Relaxed structures from a DFT study of Mn in place of Zn at the 180° domain wall on (21-30) in wurtzite ZnO

They can include metastable forms and reference structures, such as a clean host or a free molecule. Learned potentials proposed many of the starting structures, and made any amorphous part.

The defect with the wall at one place (MnO108Zn107, net moment 5 μB), relaxed in r2SCAN+rVV10:
216
Lattice="10.3901 0 0 0 8.5351 0 -0.0003 3.0373 28.6637" pbc="T T T"
O 2.862 0.243 0.386
O 8.057 0.243 0.386
Zn 4.891 0.257 0.397
Zn 10.085 0.258 0.397
O 0.265 2.068 0.75
Zn 2.293 2.05 0.755
O 5.459 2.068 0.751
Zn 7.487 2.05 0.755
O 2.86 5.736 1.46
Zn 4.886 5.742 1.476
O 8.054 5.736 1.461
Zn 10.08 5.743 1.475
O 0.285 7.567 1.792
Zn 2.258 7.558 1.78
O 5.479 7.567 1.794
Zn 7.453 7.558 1.78
O 2.88 2.686 2.5
Zn 4.851 2.688 2.495
O 8.075 2.686 2.5
Zn 10.046 2.688 2.492
Zn 2.255 4.513 2.848
Zn 7.449 4.513 2.848
O 0.283 4.511 2.855
O 5.478 4.511 2.86
O 2.877 8.174 3.548
O 8.071 8.174 3.548
Zn 4.846 8.178 3.555
Zn 10.041 8.179 3.552
O 0.28 1.468 3.903
Zn 2.251 1.464 3.906
O 5.474 1.469 3.907
Zn 7.445 1.464 3.906
O 2.877 5.122 4.612
Zn 4.847 5.124 4.619
O 8.071 5.121 4.613
Zn 10.042 5.125 4.613
O 0.28 6.954 4.953
Zn 2.252 6.952 4.952
O 5.475 6.954 4.957
Zn 7.447 6.952 4.952
O 2.878 2.075 5.664
Zn 4.849 2.076 5.667
O 8.072 2.075 5.665
Zn 10.044 2.076 5.661
O 0.281 3.903 6.012
Zn 2.253 3.903 6.017
O 5.474 3.904 6.023
Zn 7.446 3.903 6.018
O 2.878 7.561 6.714
Zn 4.849 7.562 6.717
O 8.072 7.561 6.714
Zn 10.044 7.562 6.713
O 0.281 0.854 7.065
Zn 2.252 0.853 7.069
O 5.475 0.855 7.073
Zn 7.447 0.854 7.071
O 2.88 4.511 7.778
Zn 4.852 4.513 7.785
O 8.071 4.512 7.78
Zn 10.044 4.514 7.769
O 0.281 6.341 8.117
Zn 2.252 6.34 8.117
O 5.474 6.345 8.125
Zn 7.444 6.342 8.117
O 2.879 1.461 8.829
Zn 4.85 1.466 8.832
O 8.074 1.462 8.831
Zn 10.046 1.466 8.823
O 0.283 3.293 9.168
Zn 2.252 3.287 9.179
O 5.477 3.291 9.19
Zn 7.446 3.287 9.182
Zn 10.048 6.945 9.88
O 2.882 6.95 9.878
Zn 4.854 6.952 9.89
O 8.076 6.953 9.878
O 0.286 8.77 10.22
Zn 2.257 8.775 10.241
O 5.479 8.78 10.24
Zn 7.45 8.778 10.242
O 2.89 3.902 10.939
O 8.079 3.901 10.945
Zn 10.053 3.914 10.928
Zn 4.863 3.908 10.959
O 0.263 5.732 11.279
Zn 2.29 5.723 11.264
O 5.458 5.731 11.281
Zn 7.484 5.726 11.265
O 2.869 9.39 11.985
Zn 4.897 9.414 11.987
O 8.057 9.4 11.987
Zn 10.085 9.406 11.96
O 0.286 2.675 12.289
Zn 2.309 2.67 12.332
Zn 7.492 2.677 12.345
O 5.466 2.689 12.358
O 2.329 6.333 13.132
O 7.521 6.342 13.129
Zn 0.3 6.369 13.136
Zn 5.494 6.351 13.143
Zn 2.897 8.144 13.502
Zn 8.096 8.149 13.503
O 4.925 8.161 13.5
O 10.125 8.181 13.494
Mn 0.262 3.286 14.212
O 2.357 3.285 14.195
Zn 5.503 3.297 14.225
O 7.541 3.293 14.213
Zn 2.937 5.114 14.526
O 4.913 5.125 14.543
Zn 8.112 5.131 14.536
O 10.083 5.186 14.553
Zn 5.53 8.774 15.246
Zn 0.337 8.76 15.257
O 2.31 8.774 15.25
O 7.5 8.768 15.251
Zn 2.94 2.067 15.599
O 4.914 2.068 15.611
Zn 8.112 2.06 15.617
O 10.08 2.025 15.667
Zn 0.345 5.736 16.32
O 2.316 5.725 16.297
Zn 5.532 5.734 16.311
O 7.501 5.729 16.309
Zn 2.936 7.553 16.661
O 4.906 7.56 16.662
Zn 8.133 7.554 16.664
O 10.103 7.556 16.677
Zn 0.343 2.671 17.395
O 2.315 2.673 17.363
Zn 5.531 2.68 17.377
O 7.5 2.678 17.378
Zn 2.934 4.506 17.708
O 4.906 4.51 17.713
Zn 8.132 4.508 17.712
O 10.105 4.505 17.715
Zn 0.339 8.168 18.432
O 2.312 8.164 18.419
Zn 5.534 8.166 18.422
O 7.506 8.166 18.422
Zn 2.936 9.992 18.776
O 4.907 9.993 18.779
Zn 8.132 9.993 18.781
O 10.103 9.991 18.799
Zn 0.339 5.118 19.477
O 2.311 5.116 19.47
Zn 5.535 5.118 19.473
O 7.508 5.117 19.473
Zn 2.937 6.944 19.827
O 4.909 6.946 19.828
Zn 8.132 6.946 19.828
O 10.104 6.944 19.834
O 2.314 10.603 20.536
Zn 5.534 10.603 20.538
O 7.506 10.603 20.54
Zn 0.342 10.605 20.552
Zn 2.938 3.898 20.878
O 4.91 3.899 20.88
Zn 8.132 3.898 20.88
O 10.105 3.9 20.885
Zn 0.34 7.556 21.592
O 2.313 7.555 21.586
Zn 5.535 7.556 21.588
O 7.507 7.555 21.588
Zn 2.939 9.382 21.943
O 4.91 9.384 21.945
Zn 8.133 9.383 21.945
O 10.105 9.382 21.952
Zn 0.341 4.509 22.644
O 2.313 4.507 22.638
Zn 5.536 4.508 22.64
O 7.508 4.508 22.64
Zn 2.939 6.335 22.994
O 4.911 6.336 22.995
Zn 8.134 6.335 22.995
O 10.105 6.336 22.998
Zn 0.341 9.993 23.712
O 2.314 9.992 23.703
Zn 5.535 9.993 23.706
O 7.508 9.992 23.705
Zn 2.941 3.287 24.041
O 4.911 3.289 24.046
Zn 8.136 3.287 24.042
O 10.106 3.289 24.048
Zn 0.343 6.948 24.755
O 2.314 6.942 24.753
Zn 5.537 6.947 24.753
O 7.508 6.942 24.754
Zn 2.942 8.767 25.105
O 4.912 8.772 25.111
Zn 8.136 8.768 25.106
O 10.106 8.772 25.114
Zn 0.338 3.898 25.812
O 2.31 3.899 25.8
Zn 5.533 3.898 25.811
O 7.505 3.899 25.801
Zn 2.937 5.723 26.165
O 4.908 5.725 26.159
Zn 8.132 5.723 26.166
O 10.103 5.725 26.16
Zn 0.335 9.388 26.881
O 2.309 9.38 26.866
Zn 5.53 9.388 26.88
O 7.503 9.38 26.867
Zn 2.903 11.204 27.183
O 4.929 11.21 27.199
Zn 8.097 11.204 27.184
O 10.123 11.21 27.2
O 2.329 6.343 27.909
O 7.523 6.343 27.909
Zn 0.3 6.361 27.904
Zn 5.495 6.361 27.904
Zn 2.898 8.154 28.262
O 4.926 8.168 28.274
Zn 8.092 8.153 28.262
O 10.12 8.168 28.273

The defect with the wall at one place (MnO108Zn107, net moment 5 μB), relaxed in r2SCAN+rVV10:
216
Lattice="10.3901 0 0 0 8.5351 0 -0.0003 3.0373 28.6637" pbc="T T T"
O 2.863 0.243 0.386
O 8.057 0.243 0.387
Zn 4.891 0.258 0.398
Zn 10.086 0.258 0.398
O 0.265 2.068 0.75
Zn 2.293 2.05 0.756
O 5.459 2.068 0.752
Zn 7.488 2.05 0.756
O 2.86 5.737 1.458
Zn 4.886 5.743 1.474
O 8.054 5.737 1.459
Zn 10.08 5.744 1.473
O 0.285 7.567 1.793
Zn 2.259 7.558 1.781
O 5.479 7.567 1.795
Zn 7.453 7.558 1.781
O 2.88 2.686 2.501
Zn 4.851 2.688 2.495
O 8.075 2.686 2.501
Zn 10.046 2.688 2.494
Zn 2.255 4.514 2.845
Zn 7.449 4.514 2.846
O 0.283 4.512 2.853
O 5.478 4.512 2.857
O 2.876 8.174 3.549
O 8.071 8.174 3.549
Zn 4.846 8.178 3.556
Zn 10.041 8.178 3.554
O 0.28 1.468 3.904
Zn 2.25 1.464 3.907
O 5.474 1.469 3.908
Zn 7.445 1.464 3.907
O 2.877 5.124 4.609
Zn 4.847 5.126 4.616
O 8.071 5.123 4.61
Zn 10.041 5.127 4.61
O 0.279 6.955 4.955
Zn 2.252 6.953 4.955
O 5.474 6.955 4.959
Zn 7.447 6.954 4.955
O 2.877 2.074 5.666
Zn 4.849 2.075 5.668
O 8.072 2.074 5.666
Zn 10.044 2.074 5.663
O 0.281 3.903 6.007
Zn 2.252 3.903 6.013
O 5.474 3.904 6.018
Zn 7.445 3.903 6.013
O 2.877 7.562 6.718
Zn 4.849 7.564 6.72
O 8.072 7.562 6.717
Zn 10.044 7.563 6.716
O 0.28 0.855 7.069
Zn 2.252 0.854 7.073
O 5.475 0.856 7.076
Zn 7.447 0.855 7.074
O 2.879 4.514 7.771
Zn 4.85 4.514 7.777
O 8.07 4.514 7.773
Zn 10.041 4.515 7.761
O 0.28 6.34 8.12
Zn 2.252 6.341 8.125
O 5.473 6.344 8.128
Zn 7.445 6.343 8.123
O 2.878 1.463 8.835
Zn 4.851 1.465 8.838
O 8.074 1.463 8.835
Zn 10.047 1.464 8.831
O 0.282 3.296 9.16
Zn 2.251 3.293 9.174
O 5.476 3.295 9.183
Zn 7.445 3.292 9.175
O 2.876 6.945 9.886
O 8.071 6.948 9.884
Zn 10.042 6.946 9.877
Zn 4.846 6.954 9.886
O 0.281 8.768 10.227
Zn 2.251 8.772 10.236
O 5.475 8.779 10.245
Zn 7.445 8.774 10.237
O 2.886 3.91 10.931
Zn 4.857 3.905 10.948
O 8.076 3.907 10.936
Zn 10.048 3.911 10.917
O 0.279 5.735 11.297
Zn 2.253 5.73 11.303
O 5.475 5.734 11.295
Zn 7.446 5.731 11.296
O 2.887 9.379 11.998
Zn 4.86 9.395 12.014
O 8.077 9.387 12.001
Zn 10.051 9.384 11.99
O 0.284 2.666 12.267
Zn 2.304 2.672 12.31
O 5.463 2.683 12.34
Zn 7.487 2.679 12.323
O 2.86 6.348 13.049
Zn 4.89 6.368 13.041
O 8.046 6.354 13.04
Zn 10.075 6.388 13.036
O 0.264 8.192 13.409
Zn 2.294 8.161 13.401
O 5.455 8.177 13.413
Zn 7.483 8.166 13.4
Mn 0.252 3.284 14.187
O 2.35 3.279 14.179
Zn 5.498 3.299 14.203
O 7.539 3.286 14.195
Zn 2.904 5.091 14.559
O 4.934 5.113 14.554
Zn 8.08 5.112 14.562
O 10.108 5.169 14.567
Zn 0.303 8.763 15.29
O 2.33 8.775 15.265
Zn 5.494 8.78 15.281
O 7.518 8.77 15.266
Zn 2.935 2.063 15.587
O 4.911 2.074 15.602
Zn 8.109 2.056 15.605
O 10.079 2.031 15.659
Zn 0.342 5.733 16.317
O 2.314 5.723 16.304
Zn 5.529 5.73 16.305
O 7.5 5.728 16.313
Zn 2.932 7.553 16.658
O 4.903 7.554 16.668
Zn 8.129 7.555 16.66
O 10.1 7.55 16.685
Zn 0.344 2.675 17.39
O 2.315 2.676 17.357
Zn 5.532 2.684 17.37
O 7.501 2.681 17.37
Zn 2.937 4.503 17.716
O 4.907 4.512 17.717
Zn 8.134 4.505 17.717
O 10.106 4.506 17.721
Zn 0.341 8.169 18.439
O 2.312 8.162 18.423
Zn 5.536 8.166 18.428
O 7.506 8.165 18.424
Zn 2.936 9.992 18.768
O 4.908 9.995 18.772
Zn 8.131 9.994 18.773
O 10.103 9.993 18.793
Zn 0.34 5.118 19.48
O 2.312 5.116 19.474
Zn 5.537 5.118 19.475
O 7.508 5.118 19.476
Zn 2.938 6.944 19.83
O 4.91 6.946 19.831
Zn 8.133 6.946 19.83
O 10.104 6.944 19.838
Zn 0.342 10.605 20.547
O 2.315 10.602 20.531
Zn 5.535 10.603 20.533
O 7.506 10.603 20.534
Zn 2.939 3.897 20.88
O 4.911 3.898 20.881
Zn 8.133 3.897 20.881
O 10.105 3.898 20.887
Zn 0.341 7.556 21.595
O 2.313 7.555 21.589
Zn 5.536 7.557 21.59
O 7.508 7.556 21.59
Zn 2.939 9.384 21.94
O 4.911 9.385 21.942
Zn 8.133 9.384 21.941
O 10.105 9.383 21.95
Zn 0.342 4.508 22.645
O 2.314 4.507 22.639
Zn 5.537 4.507 22.641
O 7.508 4.507 22.64
Zn 2.94 6.335 22.995
O 4.911 6.335 22.996
Zn 8.134 6.335 22.995
O 10.106 6.335 23
Zn 0.341 9.994 23.709
O 2.314 9.992 23.701
Zn 5.536 9.994 23.704
O 7.508 9.992 23.703
Zn 2.942 3.287 24.042
O 4.912 3.289 24.047
Zn 8.136 3.287 24.043
O 10.107 3.289 24.05
Zn 0.343 6.948 24.756
O 2.314 6.942 24.754
Zn 5.538 6.947 24.753
O 7.509 6.942 24.755
Zn 2.942 8.768 25.103
O 4.912 8.773 25.11
Zn 8.137 8.768 25.104
O 10.107 8.772 25.113
Zn 0.339 3.898 25.813
O 2.311 3.899 25.801
Zn 5.533 3.898 25.811
O 7.505 3.899 25.802
Zn 2.938 5.723 26.166
O 4.909 5.725 26.16
Zn 8.132 5.723 26.166
O 10.104 5.725 26.161
Zn 0.336 9.389 26.88
O 2.309 9.38 26.865
Zn 5.53 9.389 26.878
O 7.504 9.38 26.865
Zn 2.903 11.204 27.184
O 4.929 11.21 27.2
Zn 8.098 11.204 27.184
O 10.124 11.21 27.2
O 2.329 6.343 27.909
O 7.524 6.343 27.91
Zn 0.301 6.361 27.905
Zn 5.495 6.361 27.905
Zn 2.898 8.154 28.261
O 4.927 8.169 28.272
Zn 8.092 8.154 28.261
O 10.12 8.168 28.272

The defect with the wall at one place (MnO108Zn107, net moment 5 μB), relaxed in r2SCAN+rVV10:
216
Lattice="10.3901 0 0 0 8.5351 0 -0.0003 3.0373 28.6637" pbc="T T T"
O 2.865 0.242 0.39
O 8.059 0.242 0.39
Zn 4.893 0.257 0.402
Zn 10.088 0.258 0.402
Zn 2.295 2.05 0.757
O 0.267 2.068 0.752
O 5.462 2.068 0.753
Zn 7.49 2.05 0.758
O 2.862 5.737 1.462
Zn 4.888 5.743 1.478
O 8.056 5.736 1.462
Zn 10.082 5.744 1.477
O 0.287 7.567 1.797
Zn 2.261 7.558 1.785
O 5.481 7.567 1.798
Zn 7.455 7.558 1.785
O 2.881 2.686 2.502
Zn 4.853 2.689 2.497
O 8.077 2.687 2.502
Zn 10.048 2.689 2.495
Zn 2.257 4.513 2.85
O 0.285 4.512 2.858
O 5.48 4.512 2.861
Zn 7.452 4.514 2.85
O 2.878 8.174 3.553
Zn 4.848 8.178 3.56
O 8.073 8.174 3.553
Zn 10.043 8.179 3.558
O 0.281 1.469 3.906
Zn 2.252 1.464 3.908
O 5.476 1.47 3.909
Zn 7.447 1.465 3.909
O 2.879 5.124 4.613
Zn 4.849 5.126 4.62
O 8.073 5.123 4.614
Zn 10.043 5.126 4.615
O 0.281 6.955 4.959
Zn 2.254 6.953 4.959
O 5.476 6.955 4.962
Zn 7.449 6.954 4.96
O 2.879 2.077 5.666
Zn 4.85 2.077 5.668
O 8.073 2.077 5.667
Zn 10.045 2.078 5.664
O 0.282 3.905 6.013
Zn 2.254 3.905 6.019
O 5.476 3.905 6.022
Zn 7.447 3.905 6.02
O 2.878 7.562 6.721
Zn 4.851 7.563 6.724
O 8.073 7.562 6.722
Zn 10.046 7.564 6.72
O 0.282 0.856 7.068
Zn 2.254 0.856 7.071
O 5.476 0.856 7.074
Zn 7.448 0.856 7.073
O 2.88 4.516 7.777
Zn 4.851 4.516 7.782
O 8.072 4.515 7.779
Zn 10.044 4.518 7.769
O 0.282 6.343 8.125
Zn 2.254 6.343 8.129
O 5.475 6.345 8.133
Zn 7.447 6.344 8.13
O 2.879 1.467 8.831
Zn 4.851 1.467 8.833
O 8.075 1.466 8.832
Zn 10.048 1.467 8.827
O 0.282 3.297 9.168
Zn 2.253 3.296 9.183
O 5.477 3.294 9.187
Zn 7.449 3.294 9.186
O 8.073 6.95 9.893
Zn 10.046 6.948 9.887
O 2.879 6.951 9.891
Zn 4.851 6.953 9.895
O 0.282 8.775 10.225
Zn 2.251 8.78 10.233
O 5.477 8.783 10.239
Zn 7.447 8.78 10.234
O 2.885 3.909 10.938
Zn 4.854 3.91 10.944
O 8.07 3.9 10.948
Zn 10.042 3.914 10.922
O 0.278 5.736 11.302
Zn 2.249 5.73 11.296
O 5.477 5.736 11.303
Zn 7.446 5.729 11.298
O 2.888 9.388 11.992
Zn 4.859 9.39 12.005
O 8.074 9.392 11.995
Zn 10.047 9.386 11.985
O 0.304 2.671 12.283
Zn 2.27 2.68 12.343
O 5.472 2.686 12.355
Zn 7.445 2.681 12.361
O 2.884 6.345 13.056
Zn 4.857 6.35 13.072
O 8.075 6.336 13.063
Zn 10.05 6.366 13.067
O 0.26 8.188 13.395
Zn 2.287 8.168 13.381
O 5.458 8.171 13.398
Zn 7.484 8.163 13.383
O 2.848 3.302 14.104
Zn 4.888 3.318 14.103
O 8.034 3.29 14.118
Mn 10.13 3.299 14.111
Zn 2.305 5.128 14.464
O 5.451 5.129 14.471
Zn 7.482 5.11 14.459
O 0.279 5.187 14.48
Zn 0.299 8.761 15.273
O 2.327 8.769 15.252
Zn 5.492 8.786 15.261
O 7.519 8.764 15.253
Zn 2.894 2.046 15.619
Zn 8.08 2.037 15.631
O 4.921 2.064 15.615
O 10.104 2.02 15.673
O 2.346 5.729 16.332
Zn 5.497 5.735 16.339
O 7.524 5.725 16.323
Zn 0.319 5.74 16.357
Zn 8.125 7.547 16.65
Zn 2.936 7.555 16.651
O 4.909 7.562 16.662
O 10.098 7.554 16.681
Zn 0.34 2.67 17.393
O 2.312 2.676 17.37
Zn 5.531 2.679 17.362
O 7.501 2.677 17.377
Zn 2.94 4.502 17.719
O 4.911 4.505 17.726
Zn 8.131 4.505 17.713
O 10.106 4.501 17.728
Zn 0.345 8.171 18.436
O 2.316 8.166 18.42
Zn 5.54 8.171 18.425
O 7.51 8.164 18.42
Zn 2.942 9.991 18.78
O 4.912 9.996 18.778
Zn 8.133 9.989 18.781
O 10.104 9.991 18.802
Zn 0.345 5.115 19.489
O 2.316 5.114 19.481
Zn 5.543 5.117 19.485
O 7.513 5.114 19.479
Zn 2.941 6.944 19.825
O 4.913 6.946 19.828
Zn 8.136 6.944 19.826
O 10.108 6.943 19.835
O 2.318 10.602 20.539
Zn 5.538 10.603 20.538
O 7.509 10.602 20.54
Zn 0.345 10.603 20.554
Zn 2.942 3.896 20.887
O 4.914 3.897 20.887
Zn 8.137 3.895 20.885
O 10.109 3.897 20.893
Zn 0.344 7.555 21.593
O 2.317 7.553 21.588
Zn 5.54 7.555 21.588
O 7.511 7.553 21.588
Zn 2.943 9.381 21.945
O 4.914 9.383 21.946
Zn 8.136 9.381 21.945
O 10.108 9.38 21.955
O 2.317 4.506 22.646
Zn 5.54 4.506 22.646
O 7.512 4.506 22.645
Zn 0.346 4.508 22.65
Zn 2.943 6.335 22.995
O 4.915 6.335 22.996
Zn 8.137 6.334 22.995
O 10.109 6.335 23
Zn 0.344 9.992 23.713
O 2.317 9.991 23.706
Zn 5.539 9.992 23.707
O 7.512 9.99 23.706
Zn 2.945 3.285 24.047
Zn 8.139 3.285 24.047
O 4.915 3.287 24.052
O 10.11 3.287 24.054
Zn 0.346 6.947 24.757
O 2.317 6.941 24.755
Zn 5.541 6.947 24.755
O 7.512 6.941 24.755
Zn 2.945 8.767 25.108
O 4.915 8.771 25.113
Zn 8.14 8.767 25.108
O 10.11 8.771 25.117
Zn 0.341 3.897 25.817
O 2.313 3.898 25.806
Zn 5.536 3.897 25.816
O 7.508 3.898 25.805
Zn 2.94 5.722 26.167
O 4.912 5.725 26.161
Zn 8.135 5.722 26.167
O 10.106 5.724 26.163
Zn 0.338 9.388 26.884
O 2.312 9.379 26.869
Zn 5.533 9.388 26.881
O 7.507 9.379 26.869
Zn 2.906 11.203 27.188
O 4.932 11.209 27.204
Zn 8.101 11.203 27.188
O 10.126 11.209 27.204
O 2.332 6.343 27.911
O 7.526 6.342 27.911
Zn 0.303 6.361 27.907
Zn 5.498 6.361 27.907
Zn 2.901 8.153 28.265
O 4.929 8.168 28.276
Zn 8.094 8.153 28.265
O 10.123 8.168 28.276

The defect with the wall at one place (MnO108Zn107, net moment 5 μB), relaxed in r2SCAN+rVV10:
216
Lattice="10.3901 0 0 0 8.5351 0 -0.0003 3.0373 28.6637" pbc="T T T"
O 2.865 0.242 0.389
O 8.059 0.242 0.388
Zn 4.893 0.258 0.401
Zn 10.088 0.258 0.4
Zn 2.295 2.05 0.758
Zn 7.49 2.05 0.758
O 0.267 2.068 0.753
O 5.462 2.069 0.754
O 2.862 5.736 1.463
Zn 4.888 5.743 1.479
O 8.056 5.736 1.462
Zn 10.082 5.743 1.478
O 0.286 7.567 1.796
Zn 2.26 7.558 1.783
O 5.481 7.567 1.797
Zn 7.455 7.558 1.783
O 2.881 2.686 2.503
Zn 4.852 2.688 2.498
O 8.076 2.686 2.503
Zn 10.047 2.688 2.496
Zn 7.451 4.513 2.85
O 0.284 4.511 2.859
Zn 2.256 4.513 2.851
O 5.479 4.512 2.862
O 2.877 8.174 3.552
Zn 4.847 8.178 3.558
O 8.072 8.174 3.551
Zn 10.042 8.178 3.556
O 0.28 1.468 3.907
Zn 2.251 1.463 3.909
O 5.475 1.469 3.91
Zn 7.446 1.463 3.909
O 2.877 5.122 4.615
Zn 4.847 5.125 4.621
O 8.071 5.122 4.615
Zn 10.041 5.125 4.616
O 0.279 6.954 4.957
Zn 2.252 6.953 4.957
O 5.474 6.954 4.96
Zn 7.447 6.953 4.956
O 2.877 2.075 5.668
Zn 4.848 2.076 5.669
O 8.071 2.075 5.667
Zn 10.043 2.075 5.665
O 0.28 3.903 6.015
Zn 2.251 3.903 6.02
O 5.473 3.903 6.023
Zn 7.445 3.903 6.019
O 2.876 7.562 6.719
Zn 4.848 7.563 6.721
O 8.071 7.562 6.719
Zn 10.043 7.563 6.717
O 0.279 0.855 7.071
Zn 2.251 0.855 7.074
O 5.473 0.856 7.077
Zn 7.445 0.855 7.074
O 2.876 4.512 7.779
Zn 4.848 4.513 7.783
O 8.069 4.513 7.78
Zn 10.041 4.514 7.771
O 0.278 6.341 8.121
Zn 2.251 6.342 8.124
O 5.472 6.343 8.128
Zn 7.444 6.342 8.124
O 2.875 1.465 8.835
Zn 4.847 1.466 8.836
O 8.071 1.464 8.834
Zn 10.044 1.465 8.83
O 0.277 3.295 9.174
Zn 2.249 3.294 9.186
O 5.474 3.294 9.19
Zn 7.445 3.292 9.186
O 8.069 6.95 9.886
Zn 10.041 6.947 9.88
O 2.875 6.951 9.885
Zn 4.846 6.952 9.887
O 0.277 8.772 10.23
Zn 2.249 8.778 10.24
O 5.473 8.78 10.242
Zn 7.444 8.778 10.239
O 2.877 3.907 10.945
Zn 4.848 3.908 10.949
Zn 10.042 3.907 10.932
O 8.068 3.899 10.95
O 0.273 5.735 11.295
Zn 2.245 5.734 11.291
O 5.474 5.736 11.297
Zn 7.444 5.731 11.29
O 2.877 9.38 12.001
Zn 4.846 9.387 12.001
O 8.067 9.387 12
Zn 10.04 9.387 11.984
O 0.297 2.669 12.304
Zn 2.263 2.675 12.345
Zn 7.424 2.675 12.345
O 5.455 2.683 12.359
O 2.878 6.348 13.048
Zn 4.849 6.347 13.058
O 8.072 6.342 13.053
Zn 10.045 6.357 13.058
O 0.276 8.185 13.408
Zn 2.248 8.17 13.418
O 5.48 8.171 13.411
Zn 7.452 8.17 13.417
O 2.869 3.287 14.12
Zn 4.85 3.297 14.134
O 8.016 3.286 14.118
Mn 10.053 3.293 14.133
Zn 2.303 5.125 14.445
Zn 7.458 5.12 14.434
O 5.433 5.126 14.458
O 0.28 5.175 14.464
O 2.864 8.779 15.163
Zn 4.89 8.799 15.157
O 8.055 8.783 15.166
Zn 10.088 8.786 15.169
Zn 2.309 2.057 15.532
O 5.439 2.077 15.537
Zn 7.466 2.052 15.522
O 0.283 2.04 15.576
Zn 0.316 5.746 16.335
O 2.344 5.723 16.316
Zn 5.49 5.738 16.323
O 7.52 5.719 16.304
Zn 2.904 7.535 16.683
Zn 8.089 7.526 16.679
O 10.115 7.546 16.689
O 4.933 7.553 16.675
Zn 0.324 2.68 17.425
O 2.35 2.682 17.392
Zn 5.497 2.687 17.404
O 7.525 2.677 17.381
Zn 2.942 4.505 17.713
O 4.915 4.514 17.723
Zn 8.133 4.499 17.696
O 10.109 4.507 17.718
Zn 0.342 8.171 18.426
O 2.315 8.167 18.427
Zn 5.54 8.168 18.422
O 7.51 8.166 18.425
Zn 2.943 9.991 18.783
O 4.915 9.991 18.79
Zn 8.133 9.994 18.773
O 10.105 9.991 18.802
Zn 0.347 5.123 19.482
O 2.318 5.12 19.478
Zn 5.55 5.125 19.483
O 7.52 5.117 19.468
Zn 2.945 6.944 19.834
O 4.916 6.949 19.833
Zn 8.142 6.944 19.831
O 10.112 6.948 19.836
O 2.32 10.602 20.545
Zn 5.545 10.605 20.549
O 7.515 10.602 20.54
Zn 0.349 10.604 20.557
Zn 2.945 3.899 20.881
O 4.918 3.9 20.882
Zn 8.14 3.898 20.876
O 10.112 3.9 20.885
Zn 0.348 7.556 21.595
O 2.32 7.556 21.592
Zn 5.543 7.557 21.593
O 7.515 7.555 21.589
Zn 8.14 9.383 21.946
Zn 2.946 9.383 21.95
O 4.917 9.384 21.951
O 10.111 9.382 21.956
Zn 0.348 4.509 22.645
O 2.32 4.507 22.642
Zn 5.543 4.508 22.644
O 7.515 4.507 22.638
Zn 2.946 6.335 22.998
O 4.917 6.336 22.998
Zn 8.14 6.334 22.996
O 10.112 6.335 23
Zn 0.347 9.994 23.715
O 2.319 9.992 23.71
Zn 5.542 9.994 23.712
O 7.514 9.992 23.707
Zn 2.947 3.288 24.045
O 4.917 3.29 24.05
Zn 8.141 3.287 24.042
O 10.112 3.29 24.05
Zn 0.348 6.947 24.757
O 2.319 6.942 24.757
Zn 5.543 6.947 24.756
O 7.514 6.942 24.755
Zn 2.947 8.767 25.11
O 4.917 8.772 25.116
Zn 8.142 8.767 25.108
O 10.111 8.771 25.117
Zn 0.343 3.898 25.815
O 2.315 3.899 25.804
Zn 5.538 3.898 25.815
O 7.51 3.899 25.802
Zn 2.942 5.723 26.169
O 4.913 5.725 26.163
Zn 8.136 5.723 26.168
O 10.108 5.725 26.163
Zn 0.339 9.388 26.884
O 2.313 9.38 26.87
Zn 5.534 9.389 26.884
O 7.508 9.379 26.869
Zn 2.907 11.204 27.187
O 4.933 11.211 27.203
Zn 8.101 11.204 27.185
O 10.127 11.21 27.202
O 2.332 6.343 27.912
O 7.527 6.342 27.911
Zn 0.304 6.361 27.907
Zn 5.499 6.361 27.907
Zn 2.901 8.153 28.266
O 4.929 8.169 28.277
Zn 8.095 8.153 28.265
O 10.124 8.168 28.276
